Simulation summary

DFT-r2SCAN predicts that ScAl3N4 [Pm] (+2% biaxial strain in the (100) plane) has a computed lowest direct bandgap of 3.938 eV.

WC predicts that MgHg2O3 [Immm] (remark: doubtful: it relaxed to a cell whose proportions differ from the given one's by over 8%) has a mean atomic volume of 12.7 Å3/atom.

SevenNet-l3i5+D3(BJ) (machine-learned potential) gives HgIn4As4Te [No. 160] a ΔHf of -0.14 eV atom⁻¹.

DD-RSH-CAM predicts that InAlPAs [No. 25] has a computed lowest direct bandgap of 1.859 eV.

LDA+U+SOC predicts that PrNiB2 [No. 38] (same cell size and shape as PrNiC2) has a magnetic moment per atom of 0.48 Bohr magnetons per atom.

PET-OMat-S (machine-learned potential) gives AuAgIn [P4/nmm] a mean atomic volume of 20.0 Å3/atom.

BEEF-vdW predicts that 1T-tantalum(IV) selenide (-1.6% strain applied along the [11-20] axis) (remark: without LO-TO splitting) has an ω_max(Γ) of 260 1/cm.

DFT-HSE06 gives Cd2GaBiO6 [No. 146] (same cell size and shape as Cd2AlBiO6) a computed energy gap of 1.84 eV.

rVV10 gives SnTiSe2Te2 [P2/m] a D_calc of 5.617 g/cm3, an average nearest-neighbor distance of 2.698 angstrom, a cell length a of 6.403 angstrom, a cell parameter along the b axis of 3.847 angstrom, a c-axis lattice parameter of 6.964 angstrom and a conventional unit-cell parameter β of 92.41 °.

DFT-HSE06 predicts that LaPtGe3 [I4mm] has a mean atomic volume of 20.2 Å3/atom.

DFT-HSE06 gives tetragonal hafnium dioxide a computed energy gap of 6.41 eV. When HfO2 (phase not stated) is measured, the band gap is 5.68 eV (approximate value).

DFT-r2SCAN predicts that Hf2In2N [No. 166] has a DOS within ~0.2 eV of EF of 0.358 states/eV per atom.

WC gives La2PtGa [No. 123] an average Fermi velocity of 3.899 10⁵ m/s.

DFT-HSE06 predicts that In2Ga3AlP6 [P-4m2] has a computed lowest direct bandgap of 2.068 eV and a reciprocal of the direction-averaged inverse hole effective mass of 0.258 m_e.

DFT (LDA) predicts that Sr2OS [No. 166] has a computed energy gap of 2.25 eV.

r2SCAN+D3(BJ)-ATM gives Ba2SnF8 [No. 12] an average high-frequency dielectric constant of 2.146 and a direction-averaged n(0) of 1.465.